Computed values

the BaTm$_2$S$_4$(001) surface (space group #62) (S termination above BaS) was studied in r2SCAN+rVV10, where its shift of the outer S atoms toward the vacuum, relative to the slab midplane equals -0.09 Å. The (110) surface of full-Heusler Ni2HfSn (space group Fm-3m) (ending in Ni2HfSn over Ni2HfSn) was studied in DFT-r2SCAN, where its shift of the outer Ni atoms toward the vacuum, relative to the slab midplane equals -0.17 Å, its shift of the outer Hf atoms toward the vacuum, relative to the slab midplane equals 0.02 Å and its shift of the outer Sn atoms toward the vacuum, relative to the slab midplane equals 0.14 Å. Within r2SCAN with HSE06 band edges, scandium replacing zirconium in zirconium diphosphate (ZrP$_2$O$_7$) (space group #58) (in the growth regime where the defect forms most readily) (remark: further charges may be stable; The perfect crystal gains by a distortion that a defect or a carrier set off in another calculation, so it is probably unstable at 0 K, and these numbers are for the undistorted form) is found to have a defect formation energy ΔH$_D$,q (q = 0, E$_F$ = E$_V$) of 1.53 eV and a defect formation energy ΔH$_D$,q (q = -1, E$_F$ = E$_V$) of 3.24 eV. Within DD-RSH-CAM, an oxygen monovacancy in aluminium oxide (Al$_2$O$_3$) (space group #33) (on the 4a site, fractional coordinates 0.02, 0.17, 0.14) is found to have a (-1/-2) charge transition level above the VBM of 8.54 eV and a (-1/-2) charge transition level below the CBM of 0.53 eV. P on S's site in CuBS2 (space group I-42d) (in the growth that favours it most) was studied in r2SCAN with HSE06 band edges, where its energy of defect formation with the Fermi level at the gap centre equals 0.80 eV. Interstitial hydrogen in InGeS$_3$ (space group #162) was studied in DFT-HSE06, where its (+1/-1) charge transition level above the VBM equals 1.54 eV and its (+1/-1) charge transition level below the CBM equals 0.37 eV. Ti$_5$NbO$_{12}$ (space group #12) was studied in DFT-r2SCAN, where its net magnetic moment μ equals 0.1 Bohr magnetons per atom. Within DFT-r2SCAN, the LaCuS$_2$(11$\bar{1}$) surface (space group #14) (S termination above Cu) is found to have a scalar surface stress ½ Tr f (positive if tensile) of -0.4 N/m. Within DD-RSH-CAM, fluorine replacing oxygen in orthorhombic silver(I) sulfate (space group #70) is found to have a (+1/-1) charge transition level above the VBM of 3.68 eV and a (+1/-1) charge transition level below the CBM of 1.36 eV. Within DFT-HSE06, F on S's site in tetradymite (Bi2Te2S) (space group R-3m) (remark: further charges may be stable) is found to have a (+1/0) charge transition level above the VBM of 0.78 eV and a (+1/0) charge transition level below the CBM of 0.00 eV. Within DFT-r2SCAN, the BaNd$_2$CoS$_5$(001) surface (space group #140) (a half layer of S termination above Nd$_2$S, from the bulk band edges) (remark: 4f levels left out) is found to have an IP of 6.0 eV. Within r2SCAN with HSE06 band edges, praseodymium on the sodium site in NaPrO$_2$ (space group #141) (remark: further charges may be stable) is found to have an unpaired electron count excluding 4f shells at charge +2 of 0.00 and an unpaired electron count excluding 4f shells at charge +1 of 1.